Calculated properties

Q: What does r2SCAN meta-GGA give for an H atom (of a hydroxyl; nearest O at 0.994 and 1.67 Å; its O has Zn at 1.94 Å (which has 4 O), Ga at 1.94 Å (5 O)) at interstitial H (charge -1; as a hydroxyl; nearest metals Zn at 2.4 Å, Ga at 2.5 Å, Ga at 2.7 Å, Zn at 2.9 Å and Zn at 2.9 Å) in amorphous InGaZnO4 (remark: such values missed their lab check, which had only other elements; a learned potential made the glass; it may ionize in a larger cell; metals trap two of the electrons, and in HSE06 such forms are almost never as stable as charge +1)?
A: The quadrupolar coupling C_Q(²H) is 0.206 MHz and the asymmetry parameter of the nuclear quadrupole interaction is 0.10.

Task: estimate the r2SCAN meta-GGA result for palladium diffusing interstitially in α-quartz silicon dioxide [P3221, #154] (path: the lowest for long-range travel along one line, charge +1) (remark: a rival form or path lies close; the supercell may bias an open shell's anisotropy; not checked against measurements).
Answer: strain derivative of the migration barrier for biaxial strain in the (001) plane (tensile positive) -27 meV/%, min. dE_m/dε over orientations (uniaxial stress ∥ [100], tensile ε > 0) -36 meV/% and largest (most positive) strain coefficient of the migration energy among orientations, under uniaxial tension along [100] 11 meV/%

Task: estimate the rev-vdW-DF2 result for interstitial Pd inside the layer in free-standing monolayer 2H-WSe2.
Answer: preferred charge state when the Fermi level lies at the middle of the band gap 0.00 e

Task: estimate the HSE06 hybrid DFT result for a calcium substitutional (CaC) in diamond (carbon).
Answer: dNN(Ca–C) at q = -1 1.88 angstrom, Ca off-site displacement, q = -1 0.36 angstrom, dNN(Ca–C) at q = -2 1.93 angstrom and Ca off-site displacement, q = -2 0.14 angstrom

Task: estimate the RPBE//r2SCAN+rVV10 result for the etch step *OH + *OH → *O + H2O(g) (H2O forming from OH and a neighbouring OH; once the site has reacted with 2 HBr) on clean amorphous HfO2 surface (in-plane supercell area: 1.19 nm2) (remark: not checked against measurements; one patch of a glass that a learned potential made).
Answer: energy change on desorption of the gaseous product 0.70 eV

Task: estimate the r2SCAN+rVV10 result for Ti(NMe2)4 adsorbed on Si(100)-(2×1), with one NH2 and one H on each dimer, and every NH2 on the same side of the row (molecular adsorption, coverage 0.85 nm⁻²).
Answer: slab deformation energy 0.06 eV, adsorbate deformation energy 0.08 eV, interaction energy of the strained adsorbate and surface in the distortion/interaction analysis -0.81 eV and nonlocal correlation contribution to the adsorption energy (dispersion) -0.52 eV

Task: estimate the r2SCAN+rVV10 result for a C atom (bonded to 2 H, O and C; one of 4 alike) of intact adsorbed Si(OEt)4 on clean α-Al2O3(0001) slab (surface coverage 0.73 nm⁻²).
Answer: length of the shortest carbon–hydrogen bond 1.09 angstrom, length of the longest carbon–hydrogen bond 1.10 angstrom, C-O bond distance 1.44 angstrom, carbon–carbon bond length 1.51 angstrom and vertical distance above the highest heavy atom of the adsorbate-free surface 2.8 angstrom

Q: What does DFT (PBEsol) give for Si_Al at the Σ3 (111)[1-10] STGB in CsCl-type RhAl (area per solute atom of 0.61 nm²) (remark: not checked against measurements; the fracture surfaces are metastable)?
A: The Δ(2γ_int) per solute atom in the Rice-Wang model, solute at its most stable site on either fracture surface (negative = embrittling) is -0.59 eV.

Task: estimate the r2SCAN on HSE06 geometries result for tantalum incorporated on the silicon sublattice (TaSi) in beta-trisilicon tetranitride [P63/m, #176] (charge 0, spin 1/2, about Cs symmetry, nucleus: Si with 4 N at 1.69 to 1.77 Å, 2.97 Å from the atom with the most spin).
Answer: spin-up minus spin-down electron count in the atom's Voronoi cell 0.012 electrons

Task: estimate the r2SCAN+rVV10 result for tricarbonyl(trimethylenemethane)ruthenium adsorbed on a full inhibitor layer of pyrrole (bound by pyrrole → C4H4N* + ½ H2; 3.9 per nm²) on bare (100) face of TiN (1.78 nm² periodic slab model) (remark: not checked against measurements).
Answer: E_ads of the molecule (negative = bound) -1.04 eV

Task: estimate the PBE0-D3(BJ)//ωB97X-D3(BJ) result for the gas-phase dissociative ionization e⁻ + CuFCl → CuCl⁺ + F + 2 e⁻ (remark: not checked against measurements).
Answer: 0 K thermochemical limit for the reaction 13.29 eV

Q: What does LC-ωPBE-D3(BJ)/SMD//B3LYP-D4 give for the aqueous cleavage of the Si-H bond of SiH-H on an edge of a ten-atom cage cut from silicon and capped with H, as on a (100) face (a cluster model of silicon) by HF2⁻ (3 additional explicit water molecules, 1 M etchant, associative mechanism) (remark: this method missed its lab check)?
A: The relative Gibbs energy of the pre-reactive complex (25 °C, separated reactants as zero) is 29.8 kJ/mol, the ΔG(separated reactants → intermediate adduct) at 25 °C is 66.2 kJ/mol, the ΔG(TS2, Si–H cleavage + H transfer) vs. separated reactants at 25 °C is 85.0 kJ/mol and the ΔG of the product complex vs. separated reactants (25 °C) is -32.2 kJ/mol.